## gaseous CuCp(PH3)⁺, doublet, cation of: (cyclopentadienyl)(phosphine)copper
ωB97X-D3(BJ) results
E_ZPE: 2.948 eV